r2SCAN predicts that tetragonal TcRb3O4 in I-42m (-1% uniaxial strain along [100]) has a strain energy per atom of 0.344 meV per atom and a σ_uniaxial (tensile > 0) of -0.499 GPa.

PET-OMat-S (machine-learned potential) predicts that tetragonal Ag6CaGe2 in P4/mmm (+2% biaxial strain in the (001) plane) has a strain energy per atom of 1.825 meV per atom and a half-trace of the in-plane stress tensor (compression negative) of 0.668 GPa.

PBEsol gives tetragonal VZr8 in I4/mmm (+1.5% biaxial strain in the (001) plane) (remark: doubtful) a strain energy per atom of 3.568 meV per atom.

MACE-MPA-0 (machine-learned potential) gives L12 Ni3Fe in Pm-3m (+4.5% biaxial strain in the (111) plane, other dimensions held) a strain energy per atom of 60.96 meV per atom and a half-trace of the in-plane stress tensor (compression negative) of 17.17 GPa.

MACE-MPA-0 (machine-learned potential) gives tetragonal U4Te3O4 in I4/mmm (+3% uniaxial strain along [001]) a strain energy per atom of 3.683 meV per atom and a σ_uniaxial (tensile > 0) of 1.858 GPa.

PBEsol gives CrNi6Sn in P4/mmm (-1% uniaxial strain along [001]) a strain energy per atom of 0.633 meV per atom and a σ_uniaxial (tensile > 0) of -1.600 GPa.

r2SCAN gives β-cristobalite SiO2 in I-42d (+2.4% biaxial strain in the (100) plane, other dimensions held) a strain energy per atom of 5.304 meV per atom and a half-trace of the in-plane stress tensor (compression negative) of 2.630 GPa.

r2SCAN gives SnBi2ZrO6 in R3 (+4.5% shear strain between [0001] and [1-100]) a strain energy per atom of 1.034 meV per atom and a tangential stress of 0.570 GPa.

r2SCAN predicts that H-type La2Si2O7 (+1.5% uniaxial strain along [010], other dimensions held) has a strain energy per atom of 1.573 meV per atom and a σ_uniaxial (tensile > 0) of 2.490 GPa.

HSE06 gives orthorhombic RuTiSi in Pnma (-3% biaxial strain in the (001) plane) a strain energy per atom of 16.79 meV per atom and a half-trace of the in-plane stress tensor (compression negative) of -6.768 GPa.

PBEsol predicts that monoclinic ordered In2.5Ga0.5AlNP3 in Cm (+2% uniaxial strain along [001], other dimensions held) has a strain energy per atom of 3.446 meV per atom and a σ_uniaxial (tensile > 0) of 2.719 GPa.

PET-OMat-S (machine-learned potential) predicts that rhombohedral GeBi2Se4 in R-3m (+1.6% biaxial strain in the (0001) plane, other dimensions held) has a strain energy per atom of 3.665 meV per atom and a half-trace of the in-plane stress tensor (compression negative) of 1.279 GPa.

r2SCAN predicts that rhombohedral VCr2CdO6 in R3 (+3% uniaxial strain along [11-20], other dimensions held) (remark: doubtful: the cells may differ in a second way, such as a distortion that only some of them made, so their differences needn't come from the stated change) has a strain energy per atom of -2.299 meV per atom.

PET-OMAD-S (machine-learned potential) predicts that monoclinic In5AgAuPd5 in Cm (-0.5% biaxial strain in the (100) plane) has a strain energy per atom of 0.559 meV per atom and a half-trace of the in-plane stress tensor (compression negative) of -0.892 GPa.

PBEsol predicts that antiperovskite Sr3SnO in Pm-3m (-3% biaxial strain in the (001) plane) has a strain energy per atom of 17.72 meV per atom and a half-trace of the in-plane stress tensor (compression negative) of -3.840 GPa.

rev-vdW-DF2 predicts that monoclinic InSb3S2Te4 in Pm (-1% biaxial strain in the (001) plane) has a strain energy per atom of 1.221 meV per atom and a half-trace of the in-plane stress tensor (compression negative) of -0.651 GPa.

rigid-ion Morse (force field) predicts that orthorhombic Sc2O3 in Pbca (+1.2% biaxial strain in the (100) plane) has a strain energy per atom of 3.581 meV per atom and a half-trace of the in-plane stress tensor (compression negative) of 4.041 GPa.

PET-OMAD-S+D3(BJ) (machine-learned potential) gives orthorhombic Ga2STe2 in Imm2 (+0.75% biaxial strain in the (100) plane) a strain energy per atom of 0.798 meV per atom and a half-trace of the in-plane stress tensor (compression negative) of 0.651 GPa.

PBEsol gives tetragonal Co4Ag in I4/m (-1.5% biaxial strain in the (001) plane) a strain energy per atom of 3.523 meV per atom and a half-trace of the in-plane stress tensor (compression negative) of -3.261 GPa.

MACE-MPA-0 (machine-learned potential) predicts that cubic OsK2Br6 in Fm-3m (+2% uniaxial strain along [111], other dimensions held) has a strain energy per atom of 0.660 meV per atom and a σ_uniaxial (tensile > 0) of 0.303 GPa.

MACE-MPA-0 (machine-learned potential) predicts that tetragonal CrMo4Si3 in I4/mcm (+1% biaxial strain in the (100) plane) has a strain energy per atom of 3.472 meV per atom and a half-trace of the in-plane stress tensor (compression negative) of 3.974 GPa.

r2SCAN gives rhombohedral Hg2CdS2Se in R3m (-2.25% biaxial strain in the (0001) plane) a strain energy per atom of 7.961 meV per atom and a half-trace of the in-plane stress tensor (compression negative) of -2.027 GPa.

r2SCAN predicts that orthorhombic Ta2Sr2O7 in Cmc21 (+3% biaxial strain in the (001) plane) has a strain energy per atom of 21.27 meV per atom and a half-trace of the in-plane stress tensor (compression negative) of 8.069 GPa.

r2SCAN gives cubic Mg6Si2NF in Fm-3m (-1.6% biaxial strain in the (111) plane) a strain energy per atom of 4.046 meV per atom and a half-trace of the in-plane stress tensor (compression negative) of -2.736 GPa.